First-principles data

an O vacancy with added H near the interface of amorphous Al2O3 on amorphous InGaZn4O7, 1.0 Å into the amorphous InGaZn4O7 from interface 1
functional: DFT (r2SCAN)
remark: one site in one model; one charge is only metastable; the glass itself may hold the carrier; the passivant doesn't stay bonded at the defect; includes a wider rearrangement of the stack; its depth differs with its charge; the same calculation in HSE06 missed its lab check
Et − Ev (+3/+1), a-InGaZn₄O₇: 1.33 eV

Ru(0001) with one hcp-bound O atom per four top-layer Ru atoms (2×2 periodicity), Cl atom (in Cl2Si; bonded to Si) of reacted SiCl4 (split into Cl2Si (on O and Ru) and 2 × Cl (on Ru)), adsorbate coverage of 0.99 per nm²
functional: RPBE ΔSCF on r2SCAN+rVV10 geometries
remark: not checked against measurements; other products may be lower
chemical shift of the chlorine 2p3/2 binding energy relative to chlorine bonded to silicon in SiCl₄ vapour, corrected by adding the work function of the adsorbate-free surface: -2.62 eV